DFT results

At the transition-state theory on r²SCAN+rVV10 level, the reaction O-[C3H9Si]* + Al(iBu)3 → O-Al(iBu)2* + [C3H9Si]iBu (Al(iBu)3 = triisobutylaluminium) at a full inhibitor layer of (dimethylamino)trimethylsilane (bound by SiMe3(NMe2) + H* → SiC3H9* + C2H7N; 2.8 per nm²), less one molecule per cell, on a-SiO₂ (4.1 OH/nm²) (1.45 nm² cell, gas at 10 Pa) (remark: not checked against measurements; includes a rearrangement of the surface; one patch of a glass that a learned potential made; the slab has a lower form; with estimated vibrations) shows a log10 of the net rate per site in s⁻¹, ignoring competing reactions (150 °C) of -21.6, a log10 of the net rate per site in s⁻¹, ignoring competing reactions (250 °C) of -18.2 and a log10 of the net rate per site in s⁻¹, ignoring competing reactions (350 °C) of -15.9.
According to transition-state theory on rev-vdW-DF2//r²SCAN+rVV10, the reaction HfI4 → HfI3* + I* at a full inhibitor layer of butylphosphonic acid (bound by BuPO3H2 → PC4H10O3* + ½ H2; 5.4 per nm²) on bare Cu(111) (1.48 nm² cell, gas at 10 Pa) (remark: not checked against measurements; a higher saddle may lie on the way; a product has no bond to the surface, and might desorb; a surface atom is drawn up, over an unknown barrier; an inhibitor lifts off the surface, over an unknown barrier; an unconfirmed saddle; includes a rearrangement of the surface; the inhibitors move aside, over an unknown barrier; the product can fall back, so it assumes a further step that takes 1 s; with estimated vibrations) has a log10 of the net rate per site in s⁻¹, ignoring competing reactions (150 °C) of -8.2, a log10 of the net rate per site in s⁻¹, ignoring competing reactions (250 °C) of -9.2 and a log10 of the net rate per site in s⁻¹, ignoring competing reactions (350 °C) of -9.8.
At the transition-state theory on r²SCAN+rVV10 level, the reaction Ru(EtCp)2 → C14H17Ru* + H* (by C-H scission; Ru(EtCp)2 = bis(ethylcyclopentadienyl)ruthenium) at a full inhibitor layer of 1-hexene (bound by BuCHCH2 → C6H11* + ½ H2; 4.4 per nm²), less one molecule per cell, on pristine Ru(0001) (1.57 nm² cell, gas at 10 Pa) (remark: not checked against measurements; an unconfirmed saddle; assumes that the H is carried off; with estimated vibrations) shows a log10 of the net rate per site in s⁻¹, ignoring competing reactions (150 °C) of 4.0, a log10 of the net rate per site in s⁻¹, ignoring competing reactions (250 °C) of 3.2 and a log10 of the net rate per site in s⁻¹, ignoring competing reactions (350 °C) of 2.5.
At the transition-state theory on r²SCAN+rVV10 level, the reaction Hf(NEtMe)4 → C12H31HfN4* + H* (by C-H scission; Hf(NEtMe)4 = tetrakis(ethylmethylamido)hafnium) on unpassivated (010)-oriented NiSi (Pnma axes, with b the smallest lattice constant) (2.26 nm² cell, gas at 10 Pa) (remark: this method missed its lab check on sticking probabilities; assumes that the H is carried off; the slab has a lower form; with estimated vibrations) shows a log10 of the net rate per site in s⁻¹, ignoring competing reactions (150 °C) of 0.8, a log10 of the net rate per site in s⁻¹, ignoring competing reactions (250 °C) of 3.1, a log10 of the net rate per site in s⁻¹, ignoring competing reactions (350 °C) of 3.9 and a log10 of the net rate per site in s⁻¹, ignoring competing reactions (450 °C) of 4.0.
At the transition-state theory on ωB97M-V//r²SCAN+rVV10 level, the reaction [C4H7O2]* + HfCl4 → Cl* + [C4H7O2]HfCl3* at a full inhibitor layer of butanoic acid (bound by nPrCOOH + OH* → C4H7O2* + H2O; 5.0 per nm²) on a-HfO₂ (6.7 OH/nm²) (1.19 nm² cell, gas at 10 Pa) (remark: not checked against measurements; a higher saddle may lie on the way; an unconfirmed saddle; in the adsorbed product the ligand only bridges to the surface; one patch of a glass that a learned potential made; the product can fall back, so it assumes a further step that takes 1 s; with estimated vibrations) shows a log10 of the net rate per site in s⁻¹, ignoring competing reactions (150 °C) of -9.7, a log10 of the net rate per site in s⁻¹, ignoring competing reactions (250 °C) of -10.4 and a log10 of the net rate per site in s⁻¹, ignoring competing reactions (350 °C) of -10.9.
At the transition-state theory on r²SCAN+rVV10 level, the reaction [C2H5O]* + HfCl4 → Cl* + [C2H5O]HfCl3 at a full inhibitor layer of ethanol (bound by EtOH → C2H5O* + ½ H2; 5.4 per nm²), less one molecule per cell, on bare Co(0001) (1.47 nm² cell, gas at 10 Pa) (remark: not checked against measurements; from a constrained structure, not a true saddle; other bonds change too; the reference layer relaxed to a lower form; the top may be a constrained point on the way into the layer; with estimated vibrations) shows a log10 of the net rate per site in s⁻¹, ignoring competing reactions (150 °C) of -0.3, a log10 of the net rate per site in s⁻¹, ignoring competing reactions (250 °C) of -0.3 and a log10 of the net rate per site in s⁻¹, ignoring competing reactions (350 °C) of -0.2.
According to transition-state theory on rev-vdW-DF2//r²SCAN+rVV10, the reaction C2H5* + H2 → C2H6 + H* at a full inhibitor layer of iodoethane (bound by EtI → C2H5* + I*; 2.6 per nm²) on bare Mo(110) (1.54 nm² cell, gas at 10 Pa) (remark: r2SCAN+rVV10 missed its lab check on layers' densities and losses; a lower path may exist; the loss may only thin the layer; the saddle may be that of another motion) has a log10 of the net rate per site in s⁻¹, ignoring competing reactions (150 °C) of -3.6, a log10 of the net rate per site in s⁻¹, ignoring competing reactions (250 °C) of -2.3, a log10 of the net rate per site in s⁻¹, ignoring competing reactions (350 °C) of -1.4 and a log10 of the net rate per site in s⁻¹, ignoring competing reactions (450 °C) of -0.8.
According to transition-state theory on r²SCAN+rVV10, the reaction MoF6 → MoF5* + F* on pristine Si–Co–Si trilayer-terminated CoSi₂(111) (1.10 nm² cell, gas at 10 Pa) (remark: this method missed its lab check on sticking probabilities; a higher saddle may lie on the way; a lower path may exist; a structure isn't fully relaxed; includes a rearrangement of the surface; other bonds change too; the adsorbed molecule has a nearly broken bond; the product can fall back, so it assumes a further step that takes 1 s; the saddle covers only part of the step; the saddle may be that of another motion) has a log10 of the net rate per site in s⁻¹, ignoring competing reactions (150 °C) of 3.3, a log10 of the net rate per site in s⁻¹, ignoring competing reactions (250 °C) of 2.6, a log10 of the net rate per site in s⁻¹, ignoring competing reactions (350 °C) of 2.1 and a log10 of the net rate per site in s⁻¹, ignoring competing reactions (450 °C) of 1.7.